First-principles data

amorphous indium gallium oxide with an atomic In:Ga ratio of 1:2, Ga atom (bonded to 4 O; 3.02 Å from the defect) at an O vacancy (charge 0; the missing O was bonded to 3 Ga; nearest metals Ga at 1.5 Å, Ga at 1.5 Å, Ga at 2.4 Å, Ga at 3.0 Å and Ga at 3.0 Å); HSE06 on r2SCAN geometries (remark: such values missed their lab check; a learned potential made the glass); ⁷¹Ga QCC (C_Q): 22.3 MHz
outward sulfur transport at the (0001)-oriented titanium surface, 1.9 S atoms/nm², from its most stable site 2.15 to 4.3 Å deep to that up to 2.15 Å deep; RPBE on rescaled rev-vdW-DF2 geometries (remark: not checked against measurements; magnetic, but relaxed without spin); ZPE-uncorrected overall barrier: 1.68 eV
Pb (space group Fm-3m), cleavage on the (110) plane, cut between atomic planes 1.77 Å apart; PBEsol on rescaled r2SCAN geometries (remark: not checked against measurements); relaxed work of separation W_sep in the 1×1 surface cell (both surfaces combined): 0.877 J m⁻²; unrelaxed work of separation (both surfaces combined): 1.044 J m⁻²; σ_max of the rigid traction–separation curve (estimated at the r²SCAN peak position): 5.26 GPa
H3PO4-assisted aqueous hydrolysis of the Si-Si bond of Si(OH)F-Si on a cage edge, in a ten-atom silicon cluster model capped with H mimicking a (100) face, 3 further explicit waters, etchant at 1 mol/L, associative path; LC-ωPBE-D3(BJ)/SMD//B3LYP-D4 (remark: this method missed its lab check); relative Gibbs energy of the pre-reactive complex (25 °C, separated reactants as zero): 4.8 kJ/mol; relative free energy ΔG of the adduct IM1 at 25 °C (separated reactants taken as zero): 79.8 kJ/mol; Gibbs free energy ΔG at 25 °C of the second transition state, in which the Si–Si bond breaks, referenced to infinitely separated reactants: 102.9 kJ/mol; G_rel of intermediate 2 after bond scission and attachment of a new group to the center (25 °C, reference: separated reactants): 82.6 kJ/mol; G(TS3, H transfer) − G(isolated reactants) at 25 °C: 88.1 kJ/mol; ΔG_PC relative to isolated reactants (T = 25 °C): -59.1 kJ/mol